Computed values

According to B3LYP, CdHg₄Se₂STe₂ in Cm has an energy of mixing from CdHg4Se3Te2 and CdHg4S3Te2 in the Cm structure of 2.879 meV/atom.